Q: What does WC give for the (010) face of W₂MoVO₈ (tungsten molybdenum vanadium oxide) (#65) (3.4 Å thick film) (remark: doubtful)?
A: The degree of spin polarisation around EF is 42.36 %.

Task: estimate the PBEsol result for Y6In2N (Fm-3m).
Answer: E_f -0.73 eV atom⁻¹

Q: What does HSE06 give for Sc₆Al₂CN (#139)?
A: The density of electronic states g(E) within roughly 0.4 eV on either side of the Fermi level is 0.280 states/eV per atom.

Task: estimate the PBEsol result for Fe₉Se₈ (iron selenide) (#225) (remark: doubtful).
Answer: computed bandgap 0.00 eV

Task: estimate the r2SCAN result for the Pd_Ni defect in intermetallic MoNiAl₁₀ (#148) (substitution level 1/4).
Answer: substitutional energy -0.66 eV

Q: What does PBEsol give for intermetallic Ta₃WMo (110) (#12) (8.6 Å thick film)?
A: The surface energy γ is 3.29 J m⁻².

Task: estimate the LDA result for the As_Te defect in KAuTe (potassium gold telluride) (#194) (substitution level 1/8) (remark: doubtful).
Answer: total spin moment per cell 0.284 μ_B and largest local magnetic moment (spin contribution) 0.028 μ_B

Task: estimate the rev-vdW-DF2 result for intermetallic Ca₂In (010) (#62) (10.6 Å thick film) (remark: doubtful: it includes the strain energy of another functional's geometry).
Answer: surface energy γ 0.76 J m⁻²

Q: What does r2SCAN give for Bi substituting for Ge in BaZrGeO5 (C2/c) (1 in 4)?
A: The total spin moment per cell is 1 μ_B and the largest local magnetic moment (spin contribution) is 0.231 μ_B.

Q: What does r2SCAN give for the Br_Te defect in Cu₃NiTe₄ (copper nickel telluride) (#215) (substitution level 1/16)?
A: The density of electronic states g(E) within roughly 0.4 eV on either side of the Fermi level is 0.603 states/eV per atom.

Task: estimate the r²SCAN+D4 result for the V_Tl⁰ defect in CaTl₂O₄ (calcium thallium oxide) (#63) (42-atom host supercell) (remark: doubtful: the moment doesn't fit the electron count, so bands are partly filled on this k-mesh).
Answer: total spin moment per cell 2.863 μ_B and largest local magnetic moment (spin contribution) 0.769 μ_B

Q: What does HISS give for a free-standing 2D crystal of LiTlCl₄ (lithium thallium chloride) (#12) (1L)?
A: The IP is 9.44 eV.

Q: What does HSE06 give for the V_P⁰ defect in BaPdP (barium palladium phosphide) (#198) (24 atoms per supercell, pure elements as reference) (remark: doubtful: it includes the strain energy of another functional's geometry)?
A: The E_form is 2.47 eV.

Task: estimate the rev-vdW-DF2 result for the Bi_Ge defect (site 1 of 2) in Pd₂Ge (palladium germanide) (#157) (substitution level 1/9).
Answer: density of electronic states g(E) within roughly 0.4 eV on either side of the Fermi level 0.220 states/eV per atom

Q: What does rev-vdW-DF2 give for the Ti_Sc defect in ScRh₃C (scandium rhodium carbide) (#221) (substitution level 1/8) (remark: doubtful: it includes the strain energy of another functional's geometry)?
A: The substitutional energy is 1.35 eV.

Task: estimate the r2SCAN result for intermetallic Ir₃CuZn₄ (100) (#139) (6.3 Å thick film) (remark: doubtful).
Answer: density of electronic states g(E) within roughly 0.2 eV on either side of the Fermi level 0.440 states/eV per atom

Task: estimate the PET-OMat-S (machine-learned potential) result for SrZnBiH (strontium zinc bismuth hydride) (#156).
Answer: stiffness matrix element C44 24.04 GPa, VRH Poisson's ratio 0.246, longitudinal sound speed in the polycrystalline material 3.272 km s⁻¹, vt (polycrystal) 1.899 km s⁻¹ and Debye temperature ΘD from the average sound velocity 220.4 K

Task: estimate the N12-SX result for Na₂CdSTe (11-20) (#156) (9.1 Å thick film).
Answer: IP 4.97 eV

Task: estimate the HSE06+D3(BJ) result for the V_Hf⁰ defect (site 1 of 3) in Hf₃S₂Se₂Te₂ (#5) (27-atom host supercell) (remark: doubtful: the cell, or its vacuum, may be too small for this result).
Answer: computed maximum gap around the Fermi energy 1.002 eV and computed gap between the highest occupied and lowest unoccupied levels 0.000 eV

Task: estimate the PBEsol result for intermetallic Hf₂TiNi₂ (001) (#71) (8.4 Å thick film).
Answer: E_vac − EF 3.43 eV

Task: estimate the HSE06 result for Ag5Se4 (I4/m).
Answer: computed bandgap 0.00 eV

Q: What does TPSS give for the Bi_Sn defect in Rb₂Sn₂O₃ (rubidium tin oxide) (#166) (dopant: Bi, 12.5%)?
A: The computed maximum gap around the Fermi energy is 0.795 eV and the computed gap between the highest occupied and lowest unoccupied levels is 0.000 eV.

Q: What does optPBE-vdW give for the (100) surface of CrB-type YGe (Cmcm) (8.5 Å film) (remark: doubtful: it includes the strain energy of another functional's geometry)?
A: The surface energy γ is 1.60 J m⁻².

Task: estimate the r2SCAN result for intermetallic Ca₄PdAg (#123).
Answer: density of electronic states g(E) within roughly 0.4 eV on either side of the Fermi level 0.536 states/eV per atom